Formula & Symmetry & System & Theory & Result \\
\hline
ordered Ta0.5Nb0.5As0.5P0.5 (010) & Pc, monoclinic & 9.6 Å film & PBEsol & workfunction 4.23 eV \\
hafnium silicate (HfSiO4) & Cmmm, orthorhombic & Cl_O defect (next to 2 Si), 12.5% Cl & PBE & cell parameter a 6.268 Å; unit-cell parameter c 2.951 Å; volume change per atom 12.94 % \\